Calculated properties

Compound; Case; Theory; Remark; Result
the reaction SiCH3* + H* → CH4* + Si* on Ni(111); -; r2SCAN+rVV10//rev-vdW-DF2; not checked against measurements; reaction energy (each species adsorbed separately) 0.85 eV
Ru(0001) (clean surface); "reaction [C6H17N2Si]* + HfCpCl3 → Cl* + [C6H17N2Si]Hf(C5H5)Cl2* (HfCpCl3 = trichloro(cyclopentadienyl)hafnium) at a full inhibitor layer of bis(dimethylamino)dimethylsilane (bound by SiMe2(NMe2)2 → SiC6H17N2* + ½ H2; 1.9 per nm²), 1.57 nm² cell"; r2SCAN+rVV10; not checked against measurements; reaction energy (from the separated reactants to the adsorbed products) -0.43 eV
Co(CO)3(NO)(ads) → Co(CO)2(NO)(ads) + CO(ads) on CoSi2(111) (Si termination, Si precoverage 16.1 nm⁻²); 1.12 nm² cell; r2SCAN+rVV10//rev-vdW-DF2; this method puts whole depositions too far uphill; reaction energy (each species adsorbed separately) 0.61 eV
the reaction N(CH3)2* + H2O* → HN(CH3)2* + OH* on W(110); -; rev-vdW-DF2; not checked against measurements; reaction energy (each species adsorbed separately) -0.58 eV
the reaction HCN* → CH* + N* on Si-terminated tetragonal WSi2(112); -; rev-vdW-DF2; "not checked against measurements; the surface itself rearranges"; reaction energy (each species adsorbed separately) -0.98 eV
dimer-reconstructed clean (100) surface of silicon, p(2×2) with buckled dimers; "etch step (*Si)2(*SiF)SiF → the surface without it + SiF2(g) (SiF2 leaving, with its neighbour's F; once the site has reacted with 1 F2), 1.18 nm² cell"; r2SCAN+rVV10; "not checked against measurements; for the first to leave a perfect terrace; it's only for a move to another site; its electronic state is in doubt; other bonds change too"; reaction energy (to the adsorbed products, before desorption) 2.94 eV
CH3CH2CH2* → CH3CH2CH* + H* on the Ni/Si-terminated NiSi(010) surface (lattice parameters b < a < c); -; optB88-vdW//rev-vdW-DF2; not checked against measurements; reaction energy (each species adsorbed separately) -0.07 eV
reaction cyclo[CH2CH2CHCHCH]* → CpH* + H* on Si-terminated tetragonal MoSi2(112); -; RPBE//rev-vdW-DF2; "not checked against measurements; the surface itself rearranges"; reaction energy (each species adsorbed separately) -0.25 eV
Mo(110) bearing 0.9 terrace Cl per nm²; etch step *MoCl2 + *Cl → MoCl3(g) (the Mo is an adatom, and takes Cl from the terrace), 1.12 nm² cell; r2SCAN+rVV10; not checked against measurements; reaction energy (to the adsorbed product in its lowest form found) 0.73 eV
loss of one H atom from adsorbed AlH3F to the surface, forming AlH2F* and H*, on Al-terminated Al3Ta(110); -; RPBE//rev-vdW-DF2; this method puts whole depositions too far uphill; reaction energy (each species adsorbed separately) 0.04 eV
a-Al2O3 (7.2 OH/nm²); "reaction O-H* + Mo(NtBu)2(NMe2)2 → O-Mo(NtBu)2(NMe2)* + HNMe2 (Mo(NtBu)2(NMe2)2 = bis(tert-butylimido)bis(dimethylamido)molybdenum) at a full inhibitor layer of ethanol (bound by EtOH + OH* → C2H5O* + H2O; 5.4 per nm²), 1.11 nm² cell"; ωB97M-V//r2SCAN+rVV10; "not checked against measurements; a surface atom is drawn up, over an unknown barrier; one patch of a glass that a learned potential made; the slab has a lower form"; reaction energy (from the separated reactants to the adsorbed products) 0.81 eV
bare (100) face of TiN; reaction butanal → C4H7O* + H* (by C-H scission, with the H going to the surface's N), 1.16 nm² cell; RPBE//r2SCAN+rVV10; not checked against measurements; reaction energy (from the separated reactants to the adsorbed products) 0.47 eV
*CH3CH2C(O)CHCCHC + *O → *CH3CH2C(O)CHCCC + *OH on Ir(211); -; optB88-vdW//rev-vdW-DF2; not checked against measurements; reaction energy (each species adsorbed separately) 0.44 eV
the reaction CH3OH* → CH3* + OH* on Co/Si-terminated CoSi(100); -; r2SCAN+rVV10//rev-vdW-DF2; "not checked against measurements; the energy of spin polarization is rev-vdW-DF2's; the slab's lower magnetic state isn't used"; reaction energy (each species adsorbed separately) -1.20 eV
amorphous SiO2 with 4.1 OH per nm²; "reaction [C6H4N3]* + Mo(CO)6 → [C6H4N3]Mo(CO)5* + CO at a full inhibitor layer of benzotriazole (bound by benzotriazole + OH* → C6H4N3* + H2O; 2.1 per nm²), less one molecule per cell,, 1.45 nm² cell"; optB88-vdW//r2SCAN+rVV10; "not checked against measurements; one patch of a glass that a learned potential made; the reference layer relaxed to a lower form; the slab has a lower form"; "reaction energy (from the separated reactants to the adsorbed products) 0.03 eV; reaction energy (from the separated reactants to the separated products) 0.30 eV"
HfCl3(ads) → HfCl2(ads) + Cl(ads) on HfSi(210) (Si termination, b < c < a setting); -; RPBE//rev-vdW-DF2; this method puts whole depositions too far uphill; reaction energy (each species adsorbed separately) 0.62 eV
the reaction cyclo[CH2CH2CH2CH2CH2CH2CHCH]* → cyclo[CH2CH2CH2CHCH2CH2CHCH]* + H* on Rh(211); -; rev-vdW-DF2; not checked against measurements; reaction energy (each species adsorbed separately) 0.03 eV
chlorinated (110) surface of rutile TiO2 bearing 2.6 Cl/nm² at terminal sites and 2.6 Cl/nm² at bridging sites; etch step *TiCl + HCl(g) → *TiCl-Cl + H (on 1 O) (HCl splitting its H-Cl bond), 1.15 nm² cell; ωB97M-V//r2SCAN+rVV10; "not checked against measurements; includes the strain of a crowded layer; other bonds change too; sensitive to the slab's thickness; the product isn't quite the equation's"; reaction energy (from the separated reactants to the product) -1.02 eV
amorphous Si2N2O with 1.7 NH2, 3.4 OH and 3.4 NH per nm²; reaction O-H* + GeCl4 → O-GeCl3* + HCl, 1.18 nm² cell; r2SCAN+rVV10; "not checked against measurements; its edge-sharing tetrahedra may be unusually reactive; one patch of a glass that a learned potential made; the adsorbed by-product has given its proton to another atom; the slab has a lower form"; "reaction energy (from the separated reactants to the adsorbed products) -0.56 eV; desorption energy of the gaseous product 0.45 eV"
amorphous WO3 with 4.1 OH per nm² (a model of tungsten's native oxide); reaction O-H* + Ru(acac)3 → O-Ru(acac)2* + Hacac (Ru(acac)3 = tris(acetylacetonato)ruthenium), 1.46 nm² cell; HSE06-D3(BJ)//r2SCAN+rVV10; "not checked against measurements; one patch of a glass that a learned potential made"; reaction energy (from the separated reactants to the separated products) -1.18 eV
the reaction RuO2* → RuO* + O* on Al-terminated RuAl(100) precovered with 20.5 O per nm²; 1.07 nm² cell; optB88-vdW//rev-vdW-DF2; "this method puts whole depositions too far uphill; the surface itself rearranges; the layer rearranges into a higher form than its reference, and a lower one may exist; an adsorbed state may be short-lived; the layer has a lower arrangement that the search missed; may include a further rebuilding of the surface"; reaction energy (each species adsorbed separately) -4.23 eV
the reaction AlH2(Cp)* → AlH(Cp)* + H* on Al/Ni-terminated NiAl(110); -; rev-vdW-DF2; this method puts whole depositions too far uphill; reaction energy (each species adsorbed separately) -0.13 eV
Co(0001) (clean surface); reaction H2 → H* + H*, 0.84 nm² cell; optB88-vdW//r2SCAN+rVV10; not checked against measurements; reaction energy (from the separated reactants to the adsorbed products) -0.89 eV
Pt(111) (clean surface); "reaction [C4H9S]* + HfCl4 → Cl* + [C4H9S]HfCl3 at a full inhibitor layer of butanethiol (bound by BuSH → C4H9S* + ½ H2; 5.4 per nm²), less one molecule per cell,, 1.67 nm² cell"; r2SCAN+rVV10; not checked against measurements; reaction energy (from the separated reactants to the separated products) 1.20 eV
otherwise H-terminated 4H-SiC(000-1) with bilayer steps; "reaction CH3* + H* → CH2* + H2(g) (elimination from an adsorbed fragment; the group's H leaves with the other site's H, and its C atom bonds to that site) at an atom of a step's edge and the lower terrace's nearest (Si-CH3 and C-H), 2.62 nm² cell"; HSE06-D3(BJ)//r2SCAN+rVV10; not checked against measurements; "reaction energy (to the separated products) 2.66 eV; reaction energy (to the adsorbed products, before desorption) 2.59 eV; desorption energy of the gaseous product 0.07 eV"
reaction Pt(CH3)(cod)* → Pt(cod)* + CH3* on Si-terminated PtSi(011) (axes b < a < c); cod: 1,5-cyclooctadiene; rev-vdW-DF2; this method puts whole depositions too far uphill; reaction energy (each species adsorbed separately) -1.39 eV
organosilicate glass (SiCOH) with one methyl group to each Si (modelled as Si22C22O33H66); reaction Si-O + HCl → Si-Cl + H-O of one molecule with one Si-O bond, at one 1.65 Å bond picked for a low product, with the attacked Si bonded to 3 O and 1 C, and the leaving O to 2 Si at an angle of 128° to the bond; rev-vdW-DF2 on r2SCAN+rVV10 geometries; "the same calculation in r2SCAN+rVV10 missed its lab check on reaction energies; the glass is a bond-switching model"; reaction energy (from the free gas and the empty glass, negative if favourable) -0.32 eV
amorphous Si3N4 with 4.3 NH2 and 4.3 NH per nm²; "reaction N-H* + Ru(EtCp)(dmpd) → N-Ru(dmpd)* + EtCpH (Ru(EtCp)(dmpd) = (2,4-dimethylpentadienyl)(ethylcyclopentadienyl)ruthenium) at a full inhibitor layer of acetic acid (bound by AcOH + NH2* → C2H3O2* + NH3; 4.3 per nm²), 1.16 nm² cell"; rev-vdW-DF2//r2SCAN+rVV10; "not checked against measurements; its edge-sharing tetrahedra may be unusually reactive; one patch of a glass that a learned potential made; the slab has a lower form"; reaction energy (from the separated reactants to the separated products) 2.30 eV
Si28B24N54C8H10 model of amorphous SiBCN with 8 at.% hydrogen; reaction Si-N + H2 → Si-H + H-N of one molecule with one Si-N bond, at one 1.82 Å bond picked for a low transition state, with the attacked Si bonded to 4 N, and the leaving N to 1 B and 2 Si at angles of 78° and 136° to the bond; PBE0-D3(BJ) on r2SCAN+rVV10 geometries; "the same calculation in r2SCAN+rVV10 missed its lab check on reaction energies; the glass is a bond-switching model; other bonds change too; this glass's gap and easiest reactions may be those of defects; the molecule splits at another bond first"; reaction energy (from the free gas and the empty glass, negative if favourable) 0.04 eV
La2Si2O7 (amorphous); reaction La-O + HF → La-F + H-O of one molecule with one La-O bond, at one 2.46 Å bond picked as typical, with the attacked La bonded to 6 O, and the leaving O to 1 Si and 2 La at angles of 120° and 132° to the bond; rev-vdW-DF2 on r2SCAN+rVV10 geometries; "the same calculation in r2SCAN+rVV10 missed its lab check on reaction energies; a learned potential made the glass; other bonds change too; the search is unsure in glasses with a metal; the molecule falls apart with no barrier"; reaction energy (from the free gas and the empty glass, negative if favourable) -0.37 eV
Si0.5Ge0.5(100)-(2×1), with one H on each dimer atom; etch step (*Ge)2(*SiH)GeH + H(g) → (*Ge)(*SiH)GeH2 + *Ge• (H• breaking the Ge-Ge back bond), 1.22 nm² cell; RPBE//r2SCAN+rVV10; "not checked against measurements; one random arrangement of the alloy"; reaction energy (from the separated reactants to the product) -1.01 eV
the reaction TiI4* + AlCl3* → AlCl3I* + TiI3* on Al-terminated Al3Ti(110); -; RPBE//rev-vdW-DF2; this method puts whole depositions too far uphill; reaction energy (each species adsorbed separately) 0.49 eV